Within r2SCAN+rVV10, the etch step (*O)3SiF + HF(g) → (*O)2SiF2 + *OH (HF breaking the Si-O back bond, with a neighbouring group of the surface as the proton's relay) on amorphous SiO2 with 1.4 free OH per nm² (at the Si that starts bonded to F at 1.58, O at 1.63, O at 1.63 and O at 1.65 Å, whose 1.63 Å bond breaks, 1.45 nm² cell) (remark: one patch of a glass that a learned potential made; one site of one small amorphous model; other bonds change too; the product has a lower form; the surface is metastable, as it has a lower form; charges from the smooth valence density) is found to have a total QTAIM charge of the gas-derived atoms with the reaction products adsorbed of -0.16 e.